B2 ScAl(210) surface in Pm3̄m, no. 221; r2SCAN; surface energy 1.56 J/m2
Co2FeAl in Fm-3m, (331) surface; r2SCAN; surface energy 2.79 J/m2